Simulation summary

TiMoInC (P-6m2) | DFT-PBEsol | formation energy -0.48 eV/atom